{"formula": "ordered AlP0.6As0.4", "sg": "C2", "case": "(100)-oriented surface, 4.4 Å thick film", "xc": "LDA", "calculated band gap [eV]": 0.00}